formula  case  functional  remark  result
an O vacancy near the interface of amorphous Al2O3 on amorphous InGaZn4O7  5.1 Å into the amorphous Al2O3 from interface 2, at a site bonded to 3 Al  HSE  one site in one model; one charge is only metastable; a lower structure may be missing; this method missed its lab check  +2/+1 CTL referenced to the VBM of amorphous InGaZn4O7 4.51 eV; CTL (+2/+1) depth below the a-InGaZn4O7 CBM -2.04 eV; +2/+1 CTL referenced to the VBM of amorphous Al2O3 4.33 eV; CTL (+2/+1) depth below the a-Al2O3 CBM 1.11 eV; +2/0 CTL referenced to the VBM of amorphous InGaZn4O7 3.98 eV; CTL (+2/0) depth below the a-InGaZn4O7 CBM -1.51 eV
V_O–2H complex near the interface of a-HfO2 on a-InGaZn4O7  0.6 Å into the amorphous InGaZn4O7 from interface 1  r²SCAN  one site in one model; one charge is only metastable; the same calculation in HSE06 missed its lab check  +2/+1 CTL referenced to the VBM of amorphous InGaZn4O7 3.67 eV